First-principles data

Cs2AgAu2 in No. 64 was studied in r2SCAN+rVV10, where its V/N equals 31.3 Å^3/atom.